formula & system & method & remark & result \\
\hline
near-interfacial V_Si center in a Si4O5N2-on-Si(001) stack & interface 2, 1.8 Å deep in Si, site with Si coordination number 4, μe at the VBM of Si, Si as the atomic reservoir & r2SCAN meta-GGA & one site in one model; includes a wider rearrangement of the stack; not converged with the cell's size; not checked against measurements & defect formation energy in charge state +1 3.45 eV; defect formation energy in charge state -1 3.68 eV; defect formation energy in charge state -2 4.68 eV \\
NH2 adsorbed on Ir(211) precovered with 9.1 NH per nm² & 1.09 nm² cell & r²SCAN+rVV10//rev-vdW-DF2 & the same calculation in rev-vdW-DF2 missed its lab check on clean surfaces; the layer rearranges into a higher form than its reference, and a lower one may exist & formation energy (reference species: NH3(g), H2(g)) -0.29 eV; weakening of adsorption relative to the clean surface (positive if weaker) 1.14 eV \\
interstitial N2 in amorphous InGaZnO_x (In:Ga:Zn = 1:1:4) & located by a void, where at net charge 0 it sits as N2 in molecular form, one N free of metal bonds and the other forming a 2.30 Å Zn–N bond, electron chemical potential at the CBM, referred to gaseous N2 & HISS & a learned potential made the glass; not checked against measurements; without dispersion; one site in one model & formation energy in charge state 0 0.87 eV \\
Ti(CH2) adsorbed on Si-terminated C54-TiSi2(111) & - & optB88-vdW//rev-vdW-DF2 & the same calculation in rev-vdW-DF2 missed its lab check & formation energy with Ti(s), CH4(g) and H2(g) as reference states 0.42 eV \\
O-site F dopant in low-density a-InGaZnO4 (4.75 g/cc) & O site originally coordinated by two Ga (1.83, 1.85 Å) and one Zn (1.90 Å), Fermi level at the CBM, referenced to ½F2 and ½O2 & HISS & a learned potential made the glass; not checked against measurements; one site in one model & formation energy in charge state +1 -0.15 eV; formation energy in charge state -1 0.14 eV \\
chlorine-on-oxygen substitutional defect in amorphous indium-gallium-zinc oxide (In:Ga:Zn molar ratio of 1:2:1) & at an O site originally bonded to Ga at 1.84 Å, Zn at 1.88 Å, Ga at 1.88 Å, Fermi level at the conduction band minimum, against ½Cl2 and ½O2 & HISS & a learned potential made the glass; not checked against measurements; one site in one model; may include the glass's own relaxation & formation energy in charge state +1 2.69 eV \\
Ir(CH3CH(CH2)CH3)(CO)3 adsorbed on the Al/Ir-terminated IrAl(110) surface & - & rev-vdW-DF2 & this method missed its lab check & formation energy (reference phases: Ir(s), CH4(g), H2O(g), H2(g)) 5.93 eV \\
CCHCHCHCCH2CH2CHO adsorbed on Rh(111) & - & optB88-vdW//rev-vdW-DF2 & the same calculation in rev-vdW-DF2 missed its lab check; some starts fell apart, so it may be short-lived & E_f [CH4(g)/H2O(g)/H2(g) reference] 7.14 eV \\